Computed values

Task: estimate the r2SCAN result for Ge substituting for P in CsNaPH [P3m1] (16.7% Ge) (remark: doubtful).
Answer: average distance from the dopant site to its nearest neighbor 1.615 Å

Task: estimate the PBEsol result for Ag4TeSeS4 [Cm, no. 8].
Answer: D(E) averaged from about 0.4 eV below to about 0.4 eV above EF 0.450 states/eV per atom